Computed values

BaCaTe2 (P4/mmm) was studied in r2SCAN-L, where its volume equals 38 Å³/atom. chalcostibite copper antimony disulfide was studied in r2SCAN, where its longest distance from Cu to its first shell of neighbours equals 2.307 Å.